Simulation summary

At the transition-state theory on optB88-vdW//r2SCAN+rVV10 (no better than guessing on published processes) level, the initial uptake of TiCl4 after the inhibitor bis(dimethylamino)dimethylsilane (100 Pa; a full layer wherever it stays) on bare TiN(100) versus amorphous SiO2 with 4.1 OH per nm² (under 10 Pa of precursor) (remark: r2SCAN+rVV10 missed its lab check on sticking probabilities; first steps on ideal surfaces, not a film's selectivity; one patch of a glass that a learned potential made; the slab has a lower form; this approach missed its lab check on selectivity; uptake on SiO2 may be too high; uptake on TiN(100) may be too high) shows a decades of uptake selectivity, TiN(100) over SiO2, at 150 °C of 3.3, a decades of uptake selectivity, TiN(100) over SiO2, at 250 °C of 3.5 and a decades of uptake selectivity, TiN(100) over SiO2, at 350 °C of 3.7.